Calculated properties

| Crystal | Symmetry | Functional | Formation enthalpy [eV/atom] |
|---|---|---|---|
| TiRhP | P-62m, hexagonal | PBEsol | -1.21 |